Simulation summary

At the r2SCAN level, Zn5Se2Te3 (space group Imm2, orthorhombic) shows an a-axis lattice constant of 4.203 Å, a b-axis lattice constant of 21.02 Å, a unit-cell edge length c of 5.911 Å, a density of 5.518 g cm⁻³, an average distance from each atom to its closest neighbor of 2.528 Å and a mean separation ⟨d⟩ between zinc and its 4 closest neighbors of 2.572 Å.

According to PBEsol, selenium replacing tellurium (5-fold site) in Ge2SbTe4 (space group P-1, triclinic) (1 in every 20 substituted) has an a-axis lattice constant of 4.030 Å, a b-axis lattice constant of 7.052 Å, a unit-cell edge length c of 8.195 Å, an average bond length at the dopant site (5 nearest neighbors) of 2.903 Å and a relative change in volume per atom of -0.970 %.

At the r2SCAN level, gallium replacing magnesium (site 1 of 2) in clinoenstatite-type MgGeO3 (1 in every 8 substituted) shows an a-axis lattice constant of 9.601 Å, a b-axis lattice constant of 8.901 Å, a unit-cell edge length c of 5.201 Å, an average bond length at the dopant site (6 nearest neighbors) of 2.015 Å and a relative change in volume per atom of 0.344 %.

According to HSE06, the lanthanum zirconium oxide La2Zr2O7 (space group Fd-3m, cubic) has an a-axis lattice constant of 10.78 Å. Measurements on it find a = 10.793 Å (298 K).

According to r2SCAN, SnGe (space group P-1) has an a-axis lattice constant of 4.335 Å, a b-axis lattice constant of 7.516 Å and a unit-cell edge length c of 11.39 Å.

According to r2SCAN, lead replacing bismuth in Ni-In-Bi compound Ni2In2Bi (space group P3m1, trigonal) (1 in every 6 substituted) has an a-axis lattice constant of 4.464 Å, a unit-cell edge length c of 5.526 Å, an average bond length at the dopant site (11 nearest neighbors) of 3.000 Å and a relative change in volume per atom of -0.405 %.

At the PBEsol level, In4Ga2PAs5 (space group Pmm2, orthorhombic) shows an a-axis lattice constant of 4.167 Å, a b-axis lattice constant of 4.179 Å and a unit-cell edge length c of 17.78 Å.

According to r2SCAN, Ga4P3Sb (space group R3m, rhombohedral) has an a-axis lattice constant of 3.972 Å and a unit-cell edge length c of 39.05 Å.

At the r2SCAN level, lithium replacing aluminum in L21 TaCo2Al (1 in every 8 substituted) shows an a-axis lattice constant of 5.908 Å, an average bond length at the dopant site (8 nearest neighbors) of 2.574 Å and a relative change in volume per atom of -0.688 %.

At the r2SCAN level, the Ta-Cu-Zn compound TaCuZn2 (space group P4mm, tetragonal) shows an a-axis lattice constant of 2.818 Å, a unit-cell edge length c of 7.155 Å, a density of 10.96 g cm⁻³, an average distance from each atom to its closest neighbor of 2.609 Å and a minimum atomic pair distance r_min of 2.520 Å.

According to r2SCAN, BaCdSe2O8 (space group P-1, triclinic) has an a-axis lattice constant of 5.176 Å, a b-axis lattice constant of 5.176 Å, a unit-cell edge length c of 8.170 Å, a density of 5.043 g cm⁻³, an average distance from each atom to its closest neighbor of 1.823 Å and a mean separation ⟨d⟩ between selenium and its 4 closest neighbors of 1.657 Å.

At the r2SCAN level, nickel replacing zinc in Sr-Ca-Zn compound SrCa2Zn2 (space group I4/mmm, tetragonal) (Ni doping level: 25%) shows an a-axis lattice constant of 4.892 Å, a unit-cell edge length c of 12.66 Å, an avg. dopant–NN distance of 2.402 Å and a relative change in volume per atom of -4.361 %.

At the PBEsol level, a (001)-oriented film of V-W compound V2W5 (approximately 14 Å thick, {310} in cubic notation) shows an a-axis lattice constant of 3.099 Å, a b-axis lattice constant of 9.792 Å, an average distance from each atom to its closest neighbor of 2.607 Å and a distance between the outermost atomic planes of 12.43 Å.

According to HSE06, bismuth replacing arsenic in Sr2CaNAs (space group Imma, orthorhombic) (1 in every 8 substituted) has an a-axis lattice constant of 7.194 Å, a b-axis lattice constant of 9.499 Å, a unit-cell edge length c of 7.272 Å, an average bond length at the dopant site (11 nearest neighbors) of 3.538 Å and a relative change in volume per atom of 1.172 %.

At the r2SCAN level, germanium replacing arsenic in aluminum arsenide AlAs (space group P42/mnm, tetragonal) (1 in every 16 substituted) shows an a-axis lattice constant of 6.881 Å, a unit-cell edge length c of 4.054 Å, an average bond length at the dopant site (4 nearest neighbors) of 2.456 Å and a relative change in volume per atom of 0.209 %.

At the r2SCAN level, lanthanum replacing strontium in Ba-Sr-Ca compound Ba5Sr4Ca4 (space group P-1, triclinic) (1 in every 8 substituted) shows an a-axis lattice constant of 4.839 Å, a b-axis lattice constant of 12.59 Å, a unit-cell edge length c of 12.07 Å, an average bond length at the dopant site (14 nearest neighbors) of 4.341 Å and a relative change in volume per atom of -1.933 %.